Simulation summary

formula, symmetry, system, method, remark, result
the reaction TiCpCl3* + SiI3* → TiCpCl2* + SiClI3* on Si-terminated C49-TiSi2(021) (axes a < c < b), -, -, r²SCAN+rVV10//rev-vdW-DF2, "the same calculation in rev-vdW-DF2 missed its lab check; an adsorbed state has a lower form, perhaps behind a barrier; the surface itself rearranges; an adsorbate has partly split; only an estimate, as no saddle converged; further bonds break past the saddle", Ea relative to separately adsorbed reactants 0.71 eV
HfZrO4, Pc, "defect pair of a H interstitial and a H interstitial, polar orthorhombic phase, Hf and Zr in alternate (001) planes, charge -2, C1 symmetry, local vibrational mode: the 2nd highest of 6", RPBE at r²SCAN's lattice, -, "harmonic vibrational frequency (96-site supercell, single k-point) 1560 cm-1"
reaction NiCp2(g) → Ni(s) + 5/3 C6H6(g), -, -, CCSD(T) with measured sublimation enthalpies, -, ΔH_298K for the reaction -1.44 eV
amorphous In-Ga-Zn oxide (In:Ga:Zn = 5:1:6), -, "O atom (bonded to 1 In and 3 Zn; 3.18 Å from the defect) at an O vacancy holding one H (charge +1; as H on metal; the missing O was bonded to 3 In and 1 Zn; nearest metals Zn at 2.0 Å, In at 2.3 Å, In at 2.4 Å, In at 2.8 Å and In at 2.8 Å)", r2SCAN meta-GGA, such values missed their lab check; a learned potential made the glass, nuclear quadrupole coupling constant C_Q of ¹⁷O -2.82 MHz; EFG asymmetry parameter η 0.27
4H-SiC, P63mc, "B on C's site next to vanadium (V, which isn't a vacancy) on Si's site, 4H polytype, charge -1, spin 1/2, on the quasi-cubic site of C and the quasi-cubic site of Si, about Cs symmetry, nucleus: Si with 4 C at 1.85 to 1.89 Å, 3.1 Å from the atom with the most spin, mean of 2 alike", r²SCAN on HSE06 geometries, a mean over unlike nuclei or directions; sensitive to the k-mesh; the isotropic part lacks core polarization, Si-29 contact hyperfine constant -34.5 MHz; A_dip(²⁹Si) (A∥ = A_iso + 2A_dip) -1.75 MHz
a-SiO2 surface at a coverage of 4.1 OH/nm², -, "band of the Si-O stretch of OH bonded to Si (mixed with the bend of OH bonded to Si; motion of the slab's own bonds; the higher in wavenumber of 2 such; one mode per cell) at the reacting site after the step O-H* + Si(nPr)Cl3 → O-Si(nPr)Cl2* + HCl, 1.5 nm² supercell", GGA-PBEsol, "one small patch, and a learned potential made the glass; the product may have lower forms", mean bond length ⟨r⟩ of the stretching bonds 1.637 Å
otherwise clean (001) surface of GaAs in the β2(2×4) structure, -, "reaction AsH2C(CH3)3(g) + Cl* → AsHC(CH3)3* + HCl(g) (exchange with a surface group; the molecule's H atom bonds to the surface group's Cl atom, and the rest of the molecule stays on the surface) at a surface Ga atom at the trench's edge, H* on an As next to the site, 2.55 nm² cell", RPBE//r²SCAN+rVV10, not checked against measurements, "E_ads of the unreacted molecule (negative = bound) -0.07 eV; reaction energy ΔE, separated reactants → separated products 0.79 eV; E(adsorbed products) − E(separated reactants), before desorption 0.72 eV; product desorption energy 0.07 eV"
β-Si3N4(0001) functionalized with NH2 at 6.0/nm² and NH at 6.0/nm², -, "band of the antisymmetric Si-C stretch of CH3 bonded to Si (mixed with the rock of CH3 bonded to Si; skeletal bend at Si bonded to two C, Cl and N; one mode per cell) at the reacting site after the step N-H* + SiMe3Cl → N-SiMe2Cl* + CH4, 1.5 nm² supercell", r²SCAN+rVV10, the product may have lower forms, fraction of the band's vibrational character from the assigned motion 47 %
gaseous Y(NCO)3, -, name: tris(isocyanato)yttrium, ωB97M-V//ωB97X-D3(BJ), not checked against measurements, vertical ionisation energy (VIE) 10.78 eV; adiabatic ionization energy (AIE) 10.14 eV; vertical electron affinity 1.38 eV; EA (adiabatic) 1.58 eV; anion VDE 1.86 eV
the aqueous equilibrium [Ir(H2O)6]³⁺ + C3H4N2 ⇌ [Ir(C3H4N2)(H2O)5]³⁺ + H2O, -, "ligand, in any protonation state: imidazole", ωB97M-V/C-PCM//B3LYP-D4 with no outer waters, the same calculation in ωB97M-V/SMD missed its lab check, common logarithm of the equilibrium binding constant at 25 °C 17.4
O DB with two Al back bonds near the amorphous Al2O3/monolayer MoS2 interface, -, "1.7 Å into the amorphous Al2O3 from interface 1, total charge 0, reaction: O-H + H′2 → O-H′ + HH′", r²SCAN+rVV10, "one path at one site in one model; an end point may not be fully relaxed; more than one step, with one saddle converged; the path dips below its start; not checked against measurements", activation barrier in the forward direction 0.98 eV
bare zinc-blende ZnS(110), -, "etch step *SH + *SH → *S + H2S(g) (H2S forming from SH and a neighbouring SH; once the site has reacted with 2 HF), surface unit cell of 1.22 nm²", ωB97M-V//r²SCAN+rVV10, not checked against measurements; the initial surface has a lower form; the initial surface may have a lower form, "E_rxn to the isolated products -0.07 eV; ΔE to the adsorbed final state, prior to desorption -0.73 eV"
clean monoclinic HfO2(-111) surface, -, "surface O atom (bonded to 2 Hf, and to Zr of the adsorbate; 0.1 Å above the adsorbate-free surface's top heavy atom) beside the adsorbed product of the step ZrCl4 → ZrCl3* + Cl*, surface coverage 0.76 nm⁻²", r²SCAN on r²SCAN+rVV10 geometries, the product may have lower forms, "net Bader charge of the oxygen atom in the ground state -1.26 e; Bader charge on core-ionised O, counting the hole's positive charge -0.78 e"
beta-Ga2O3, -, "Se-on-O substitution, charge +1, spin 1/2, on the O site with 3 Ga at a mean 1.91 Å, about C1 symmetry, nucleus: Ga with 3 O at 1.81 to 1.83 Å and 1 Se at 2.32 Å, 2.32 Å from the atom with the most spin", HSE06 hybrid DFT, this charge is never the stable one; the isotropic part lacks core polarization, ⁶⁹Ga principal hyperfine coupling constant (smallest in magnitude) -39.0 MHz; intermediate-magnitude principal value of the ⁶⁹Ga hyperfine tensor -40.5 MHz; principal value of A(⁶⁹Ga) with the greatest magnitude -43.9 MHz
Al(CH3CH(CH2)CH3)2(iPr-amd) adsorbed on Al-terminated NiAl(100), -, "iPr-amd: N,N'-diisopropylacetamidinate", rev-vdW-DF2, this method missed its lab check on binding energies, Gibbs adsorption energy within the harmonic approximation at 200 °C and 10 Pa -0.27 eV; Gibbs adsorption energy within the harmonic approximation at 300 °C and 10 Pa 0.11 eV; Gibbs adsorption energy within the harmonic approximation at 400 °C and 10 Pa 0.48 eV
CuAl2, I4/mcm, "unsupported 0.75-nm-thick nanosheet with (101) faces, made, 12 atomic planes, both surfaces ending in Al 0.34 Å above the adjacent Cu plane as cut, ordered F overlayer adsorbed on the upper surface at a coverage of 4.3 atoms nm⁻²", r2SCAN meta-GGA, -, "optimized spacing between layers 1 and 2, counted from the top surface 0.256 Å; optimized spacing between layers 2 and 3, counted from the top surface 0.423 Å; optimized spacing between layers 3 and 4, counted from the top surface 1.101 Å"